CuAl (Cm, No. 8) by r²SCAN => Fermi-level DOS projected onto Cu 3d orbitals (per eV per Cu atom) 0.066, Fermi-level DOS projected onto Al 3p orbitals (per eV per Al atom) 0.18
Ti2Ta3B6 (Cmmm) by r²SCAN => nearest-neighbour B–B distance 1.81 angstrom, closest Ta–B contact distance 2.36 angstrom, closest Ti–B contact distance 2.37 angstrom
ordered GeBr1.5Cl0.5 (C2/m, No. 12) by r2SCAN+rVV10 => mean Ge Bader volume 18.8 Å³, mean Br Bader volume 36.1 Å³, mean Cl Bader volume 29.1 Å³
Ba6Ni25S27 (Pm-3m, No. 221) by r²SCAN => Fermi-level DOS projected onto Ba 5d orbitals (per eV per Ba atom) 0.11, Fermi-level DOS projected onto Ni 3d orbitals (per eV per Ni atom) 1.06, Fermi-level DOS projected onto S 3p orbitals (per eV per S atom) 0.47
Ti2TaPd (P4/mmm, No. 123) by r²SCAN => 450 nm reflectance 48 %, 550 nm reflectance 57 %, 633 nm reflectance 63 %, 650 nm reflectance 64 %
FrAs2 (C2/m, No. 12) by r2SCAN+rVV10 => nearest-neighbour As–As distance 2.47 angstrom, nearest-neighbour Fr–Fr distance 3.75 angstrom
C18H12ClCu2N4O2 (Ama2) by r2SCAN+rVV10 => energy above the convex hull 223 meV/atom, E_coh 5.28 eV atom⁻¹, mass density 2.03 g/cm^3
RuRh2Al8 (Immm, No. 71) by r²SCAN => mean imaginary part of the interband dielectric function from 800 to 2500 nm 17
AuZnSb (F-43m, No. 216) by r²SCAN => V/N 21.7 Å3/atom
ordered AgI0.5Br0.5 (I-42d, No. 122) by r²SCAN => r²SCAN energy gap without spin-orbit interaction 1.66 eV
CaY2BiO6 (R3) by HSE06 => maximum absolute local magnetic moment on O (atomic-sphere integration) 0.18 Bohr magnetons, maximum absolute local magnetic moment on Bi (atomic-sphere integration) 0.12 Bohr magnetons
ScMg5Pd4 (P4/mmm) by r²SCAN => closest Mg–Pd contact distance 2.72 angstrom, closest Sc–Mg contact distance 3.18 angstrom
MgNi4B4 (P42/n, No. 86) by r²SCAN => mass density 5.66 g/cm^3
SrIrAl2 (R-3m, No. 166) by r²SCAN => bulk modulus 76 GPa
KGaBr6 (P1, No. 1) by r2SCAN+rVV10 => V/N 33.5 Å3/atom
Ca2PdPt2 (C2/c, No. 15) by r²SCAN => E_form -0.87 eV atom⁻¹
Rb3Pm3ZrS8 (R-3m) by r2SCAN+rVV10 shifted to the HSE06 gap (remark: 4f levels left out) => calculated optical absorption onset relative to Eg 0.40 eV, photon energy at which the direct absorption coefficient reaches 10 μm⁻¹ 3.47 eV, absorption coefficient at 589 nm from direct transitions 0.00 per μm, limiting efficiency of a 0.5-micrometre-thick solar cell based on the direct absorption spectrum 3.5 %
AgSnTeSe (R-3m), 119Sn Mössbauer spectrum by r2SCAN+rVV10 => Sn Mössbauer isomer shift with respect to CaSnO3 or SnO2 2.79 mm/s, tin quadrupole splitting Δ -0.15 mm/s, EFG Vzz (Sn) 1.80 ×10²¹ V/m², asymmetry parameter η of the Sn EFG tensor 0.00
ordered In0.5Ga0.5 (Pmmn, No. 59) by r²SCAN (remark: elastically unstable) => elastic constant C11 70.0 GPa, elastic constant C12 37.8 GPa, elastic constant C13 40.2 GPa, elastic constant C22 57.6 GPa, elastic constant C23 41.0 GPa, elastic constant C33 49.5 GPa
Rb2U3O8(TeO3)2 (P-1) by r²SCAN => CBM effective mass 39.00 m₀
Na2Ir(OH)6 (P-1, No. 2) by r2SCAN+rVV10 shifted to the HSE06 gap => calculated optical absorption onset relative to Eg 0.11 eV, photon energy at which the direct absorption coefficient reaches 10 μm⁻¹ 4.42 eV, absorption coefficient at 589 nm from direct transitions 1.0 per μm, limiting efficiency of a 0.5-micrometre-thick solar cell based on the direct absorption spectrum 11.7 %
Tl4PbTe3 (I4/mcm, No. 140) by r2SCAN+rVV10 => electron occupation of the 5s subshell per tellurium atom 1.8, occupied Te 5s band centre relative to the VBM -10.77 eV, electron occupation of the 5p subshell per tellurium atom 4.3, occupied Te 5p band centre relative to the VBM -2.10 eV
Zn2InRuO6 (C2/c, No. 15) by r²SCAN => B/G 3.01, longitudinal sound velocity 6.07 km s⁻¹, transverse sound velocity 2.91 km s⁻¹, Debye velocity 3.27 km s⁻¹, Debye temperature θD 427 K, κ_min 1.3 W m-1 K-1
Ce4B2N5 (C2/m, No. 12) by r²SCAN => electron occupation of the 2p subshell per nitrogen atom 3.9, occupied N 2p band centre relative to EF -3.92 eV